{"compound": "GeSi13", "space_group": "Cm, no. 8", "system": "under uniaxial strain of +1.6% in the [010] direction", "method": "DFT-LDA", "hole effective mass m_h* harmonically averaged over directions [m0]": 0.219}
{"compound": "Sr2AgO2I", "space_group": "R-3m", "method": "WC", "hole effective mass m_h* harmonically averaged over directions [m0]": 0.645}
{"compound": "CS2 (carbon disulfide)", "space_group": "P4_2/mnm, no. 136", "method": "r2SCAN+rVV10+SOC", "remark": "doubtful", "hole effective mass m_h* harmonically averaged over directions [m0]": 1.173}
{"compound": "C26H12Se8", "space_group": "P-1, no. 2", "method": "TM", "hole effective mass m_h* harmonically averaged over directions [m0]": 1.964}
{"compound": "SiS2", "space_group": "P6322", "method": "MVS", "hole effective mass m_h* harmonically averaged over directions [m0]": 0.844}
{"compound": "PbAs2O6", "space_group": "P-31m, no. 162", "system": "lattice parameters set to PbV2O6 values", "method": "rSCAN", "hole effective mass m_h* harmonically averaged over directions [m0]": 0.628}
{"compound": "MgTiF6", "space_group": "Fm-3m", "method": "r2SCAN meta-GGA", "remark": "doubtful", "hole effective mass m_h* harmonically averaged over directions [m0]": 3.053}
{"compound": "CsLi2Br3", "space_group": "P-4m2, no. 115", "method": "DFT (PBEsol)", "remark": "doubtful", "hole effective mass m_h* harmonically averaged over directions [m0]": 1.500}
{"compound": "SiO2 (silica)", "space_group": "I4/m, no. 87", "method": "DFT (PBEsol)", "remark": "doubtful", "hole effective mass m_h* harmonically averaged over directions [m0]": 8.383}
{"compound": "ordered Zn0.5Cd0.5Te", "space_group": "R3m, no. 160", "method": "DFT-LDA", "hole effective mass m_h* harmonically averaged over directions [m0]": 0.161}
{"compound": "C6F8O4", "space_group": "P-1", "system": "at 3 GPa", "method": "rVV10", "remark": "doubtful", "hole effective mass m_h* harmonically averaged over directions [m0]": 8.590}
{"compound": "BaPbHf2O6", "space_group": "Fm-3m, no. 225", "method": "HSE06 hybrid DFT", "remark": "doubtful", "hole effective mass m_h* harmonically averaged over directions [m0]": 1.466}
{"compound": "Pb3Mg2Se2Te3", "space_group": "R3m, no. 160", "method": "DFT (PBEsol)", "hole effective mass m_h* harmonically averaged over directions [m0]": 0.196}
{"compound": "C5H6N4S", "space_group": "P2_1, no. 4", "method": "rVV10", "hole effective mass m_h* harmonically averaged over directions [m0]": 3.819}
{"compound": "Cs5AuO2Se", "space_group": "P4/mmm", "method": "MVS", "remark": "doubtful", "hole effective mass m_h* harmonically averaged over directions [m0]": 1.888}
{"compound": "C8H4N2O2", "space_group": "P2_1/c, no. 14", "method": "DFT-LDA", "hole effective mass m_h* harmonically averaged over directions [m0]": 2.801}
{"compound": "C5H12N2S", "space_group": "P2_1/c, no. 14", "system": "pressure: 0.5 GPa", "method": "DFT-LDA", "hole effective mass m_h* harmonically averaged over directions [m0]": 3.095}
{"compound": "Al4NP2As", "space_group": "Pmm2, no. 25", "method": "DFT (PBEsol)", "remark": "doubtful", "hole effective mass m_h* harmonically averaged over directions [m0]": 0.366}
{"compound": "C4H4S2", "space_group": "P2_1, no. 4", "method": "rVV10", "remark": "doubtful: two programs disagree under rVV10", "hole effective mass m_h* harmonically averaged over directions [m0]": 3.269}
{"compound": "Cd2InSbO6", "space_group": "R3, no. 146", "method": "r2SCAN meta-GGA", "hole effective mass m_h* harmonically averaged over directions [m0]": 2.406, "Hill shear modulus [GPa]": 69.54, "VRH Young's modulus [GPa]": 182.9, "stiffness matrix element C11 [GPa]": 298.6, "stiffness matrix element C12 [GPa]": 150.3}
{"compound": "CGa4Cl6O", "space_group": "R3m", "system": "at 1 GPa", "method": "rMS-RPBEl", "hole effective mass m_h* harmonically averaged over directions [m0]": 1.138}
{"compound": "Li3Y3Pd2PtSi3", "space_group": "Cc", "method": "SOGGA11", "hole effective mass m_h* harmonically averaged over directions [m0]": 0.263, "ΔE vs. Imm2 order [meV atom⁻¹]": 0.042}
{"compound": "Li3NbS2Se2", "space_group": "Cmm2", "method": "vdW-DF-C09", "remark": "doubtful", "hole effective mass m_h* harmonically averaged over directions [m0]": 1.755}
{"compound": "Cu2CdSiSe4", "space_group": "I-42m, no. 121", "method": "TASK", "hole effective mass m_h* harmonically averaged over directions [m0]": 0.463}